Computed values

MoOCl4 + Al(C2H5)3 → MoO(C2H5)Cl3 + Al(C2H5)2Cl ligand-exchange transition state in the gas phase, singlet path by ωB97X-D3(BJ) -> d(Mo–Cl) of the breaking bond 2.90 angstrom, Mayer bond order (MBO) of the Mo–Cl bond being broken 0.35, d(Al–C) of the breaking bond 2.51 angstrom, Mayer bond order (MBO) of the Al–C bond being broken 0.14, r(Mo–C) for the bond being formed 2.27 angstrom, Mayer's bond order for the nascent molybdenum-carbon bond 0.84
gas-phase reaction ZnCl2 + HI → ZnClI + HCl by r2SCAN-D4//ωB97X-D3(BJ) -> ΔrH(298 K) -22.5 kJ/mol
gas-phase reaction Ir(allyl)(C2H4)2 → Ir(C2H4)2 + allyl by PBE0-D3(BJ) -> shortest Ir–C bond distance to the departing ligand in the reactant 2.137 angstrom, longest Ir-C contact to the leaving ligand before dissociation, in the reactant 2.154 angstrom, total Wiberg-Mayer bond order to the leaving ligand 1.36, total Bader charge of the departing ligand in the reactant complex -0.19 e, bond snapping energy (electronic, unrelaxed fragments) 444 kJ/mol
HZO (Pc, no. 7), Ge substitutional on Hf, polar orthorhombic phase, Hf and Zr in alternate (001) planes, charge +1, spin 1/2, about C1 symmetry, nucleus: Zr with 7 O at 2.01 to 2.39 Å, 2.39 Å from the atom with the most spin by HSE (remark: the isotropic part is numerically unsure by about 3 MHz; the isotropic part lacks core polarization) -> smallest-magnitude principal value of the ⁹¹Zr hyperfine tensor 3.11 MHz, ⁹¹Zr principal hyperfine coupling constant of intermediate magnitude 4.24 MHz, largest-magnitude principal value of the ⁹¹Zr hyperfine tensor 4.48 MHz
Mo(N(CH3)2) adsorbed on Mo(110) by r2SCAN+rVV10//rev-vdW-DF2 (remark: the same calculation in rev-vdW-DF2 missed its lab check) -> E_form using solid Mo and CH4, NH3 and H2 gases as references 2.00 eV
P solute atom at the [001] symmetric tilt Σ5 (310) grain boundary in face-centred cubic Cu, substituting on the most compressed Cu site, one solute atom per 0.81 nm² by r²SCAN (remark: this method missed its lab check) -> energy change on moving the solute from a substitutional site in bulk Cu to the segregation site -0.73 eV
reaction Rh(Cp)* → Rh* + (Cp)* on Rh(211) by rev-vdW-DF2 -> length of the breaking Rh-C bond in the transition state 2.90 angstrom, magnitude of the TS imaginary frequency with the slab atoms held fixed 53 cm-1, Bader charge on the adsorbate in the transition state (net) -0.15 e, ZPVE correction to the forward barrier height -0.02 eV
H-terminated Si(110) except at the reaction site, reaction GeCl4(g) → GeCl3* + Cl* (dissociative adsorption) at two bonded surface atoms (bare Si and bare Si), 1.25 nm² cell by transition-state theory on HSE06-D3(BJ)//r2SCAN+rVV10 with a CCSD(T) cluster correction (remark: r2SCAN+rVV10 missed its lab check on barriers) -> decadic logarithm of the rate per available site in 1/s, from the gas phase over the barrier, at 1 Torr and 400 °C 2.6, decadic logarithm of the rate per available site in 1/s, from the gas phase over the barrier, at 1 Torr and 600 °C 2.4, decadic logarithm of the rate per available site in 1/s, from the gas phase over the barrier, at 1 Torr and 800 °C 2.3, decadic logarithm of the rate per available site in 1/s, from the gas phase over the barrier, at 1 Torr and 1000 °C 2.3, log10 of the surface reaction rate constant in s⁻¹, starting from the adsorbed state, at 400 °C 10.5, log10 of the surface reaction rate constant in s⁻¹, starting from the adsorbed state, at 600 °C 10.9
amorphous Si3N4 film surface with NH2 and NH site densities of 4.3 and 4.3 nm⁻², respectively, Ge2H6 adsorbed, 1.16 nm² cell by r2SCAN+rVV10 (remark: one patch of a glass that a learned potential made; the slab has a lower form) -> nearest-neighbour distance from the molecule's Ge to surface N 3.33 angstrom, Bader charge of the adsorbate 0.00 e
thermal ALD growth of TaSi2 on silicon-terminated TaSi2(10-12) from cyclopentadienyltantalum tetracarbonyl followed by Si3H8, doses: 10 Pa for 2 s then 100 Pa for 10 s, with 5 s purges by a mean-field microkinetic model on r2SCAN+rVV10//rev-vdW-DF2 (worse than guessing on published processes) (remark: this model missed its lab check; the model has no sink for the precursor's carbon, so any that stays limits growth; saturation is unsure, as dense layers rebuild the surface; no growth of TaSi2, with solid SiC favoured; that may be false, as this functional puts deposition too far uphill) -> net Si atom uptake per ALD cycle at 100 °C 0.00 atoms/nm², net Ta atom uptake per ALD cycle at 100 °C 0.00 atoms/nm², net Si atom uptake per ALD cycle at 200 °C 0.00 atoms/nm², net Ta atom uptake per ALD cycle at 200 °C 0.00 atoms/nm², net Si atom uptake per ALD cycle at 300 °C 0.00 atoms/nm², net Ta atom uptake per ALD cycle at 300 °C 0.00 atoms/nm²
Sc80Al20 in amorphous form, melt-quenched, atoms at rest by LDA + Kubo-Greenwood on PBEsol geometries (remark: the same calculation in r2SCAN missed its lab check on glasses; a learned potential made the glass) -> electrical resistivity in the T → 0 limit 209 micro-ohm cm
Sn-doped anatase TiO2 (7 Sn replacing Ti per 8 f.u.), one quasi-random cell, stress-free, space group P-42m, the ideal anatase cell's axes a ≤ b by PBEsol on r2SCAN+rVV10 geometries (remark: not checked against measurements) -> average tin Born charge along a 4.24 e, ⟨Z*bb⟩ of Sn 4.24 e, mean Z*cc(Sn) 4.24 e, average titanium Born charge along a 5.30 e, ⟨Z*bb⟩ of Ti 5.30 e, mean Z*cc(Ti) 4.65 e
dissociative electron capture by gaseous TiOCl to give TiO⁻ and atomic chlorine by ωB97M-V//ωB97X-D3(BJ) (remark: not checked against measurements) -> thermochemical reaction threshold ΔE(0 K) 3.48 eV
OH* on Hf/N-terminated HfN(100), 1.03 nm² cell by rev-vdW-DF2 (remark: the surface itself rearranges; lies above a mixture of thinner and denser layers in rev-vdW-DF2; the program warned about an electronic state) -> work function for an areal density of 10.7 adsorbates per nm² 4.26 eV, average Bader charge per adsorbate at a coverage of 10.7 nm⁻² -0.63 e
bare Co(0001) slab, reaction [C2H3O2]* + MoO2Cl2 → Cl* + [C2H3O2]MoO2Cl* at a full inhibitor layer of acetic acid (bound by AcOH → C2H3O2* + ½ H2; 6.8 per nm²), 1.47 nm² cell by rev-vdW-DF2//r2SCAN+rVV10 (remark: not checked against measurements) -> ΔE, separated reactants → adsorbed products -0.13 eV
amorphous HfO2 with 6.7 OH per nm², reaction O-H* + HfCp(NMe2)3 → O-Hf(C5H5)(NMe2)2* + HNMe2 (HfCp(NMe2)3 = (cyclopentadienyl)tris(dimethylamido)hafnium) at a full inhibitor layer of aniline (bound by aniline + OH* → C6H6N* + H2O; 4.2 per nm²), 1.19 nm² cell by r2SCAN+rVV10 (remark: not checked against measurements; a surface atom is drawn up, over an unknown barrier; an unconfirmed saddle; one patch of a glass that a learned potential made) -> transition-state energy relative to the separated reactants 1.67 eV, barrier height measured from the adsorbed state 2.40 eV, shift of the transition-state energy by the inhibitor, inhibited less uninhibited surface, each at its best site 3.40 eV